Computed values

Compound & System & Theory & Remark & Fermi contact term for ⁶⁹Ga [MHz] & ⁶⁹Ga anisotropic hyperfine parameter b (A∥ = a + 2b) [MHz] \\
\hline
wurtzite GaN & complex formed by an As dopant on a N site and a H interstitial, charge 0, spin 1/2, about Cs symmetry, nucleus: Ga with 1 H at 1.82 Å and 3 N at 1.96 to 1.97 Å, with the most spin & HSE06 & this charge is never the stable one; the isotropic part lacks core polarization & 2355 & 100 \\
monoclinic Ga2O3 & complex formed by a Be dopant on a Ga site and an In dopant on a Ga site, charge 0, spin 1/2, on the Ga site with 4 O at a mean 1.84 Å and the Ga site with 6 O at a mean 2.00 Å, about C1 symmetry, nucleus: Ga with 6 O at 1.91 to 2.10 Å, 2.1 Å from the atom with the most spin & DD-PBE0 on HSE06 geometries & the isotropic part lacks core polarization & -43.2 & -0.53 \\
zinc-blende GaAs & complex formed by a Mg dopant on a Ga site and a H interstitial, charge -1, spin 1/2, about Cs symmetry, nucleus: Ga with 4 As at 2.44 to 2.46 Å, 7.95 Å from the atom with the most spin & r²SCAN on HSE06 geometries & this charge is never the stable one; not fully relaxed; the isotropic part lacks core polarization; in a test radical the isotropic part was over 25% off the all-electron value & 184 & 5.96 \\